crystal; case; method; remark; result
short-circuited Rh(111)/Hf0.5Zr0.5O2(111)/Rh(111) capacitor with the film in the ferroelectric Pca2_1 phase; 6 cation planes thick, ordered alloy, fcc Rh strained to fit the film, abrupt single-domain model, polarization counted from cubic fluorite, polarized from bottom to top, with one O vacancy just above cation plane 4 from the bottom (by its place in the cubic fluorite), on a site that is threefold in the bulk, one per 45 Å², neutral cell; PBEsol on r2SCAN+rVV10 geometries; "not checked against measurements; includes a local reversal of the film's polarization; the defect may be spread over several sites; includes a change in the film far from the defect; includes a slide or shear of the stack; includes the electrode's rearranging"; VFE (uncorrected, relative to O2 at 0 K) 4.52 eV
Al(111)/w-Al0.67Sc0.33N(0001)/Al(111) capacitor in short circuit; 8 cation planes thick, ordered alloy with zigzag chains of the rarer cation, fcc Al strained to fit the film, abrupt single-domain model, polarized from bottom to top, with one N vacancy in the layer of cation plane 7 from the bottom, one per 55 Å², neutral cell; r2SCAN+rVV10; "not checked against measurements; an electrode reconstructed"; "VFE (uncorrected, relative to N2 at 0 K) 4.71 eV; number of electrons donated by the defect to the bottom electrode's own atoms (Bader analysis) 0.13; number of electrons donated by the defect to the top electrode's own atoms (Bader analysis) 0.15"